r2SCAN molecular dynamics run on (111)-oriented copper with 4.6 × 10¹⁴ oxygen atoms/cm² added to its bare surface, recoil ejection of CuO from the surface, recoil of 7.869 eV along the outward normal given to the entire CuO group with the ligands it shares with neighbours, 9 Cu–Cu and 2 O–Cu surface bonds, Cu 1.10 Å beneath the top atom, cell area 0.66 nm², 0 K, one trajectory finished: normal kinetic energy of CuO at 13.34 fs = 6.72 eV, normal kinetic energy of CuO at 26.01 fs = 5.20 eV, normal kinetic energy of CuO at 41.71 fs = 3.44 eV, normal kinetic energy of CuO at 61.47 fs = 2.23 eV, normal kinetic energy of CuO at 81.3 fs = 3.11 eV, normal kinetic energy of CuO at 99.22 fs = 1.92 eV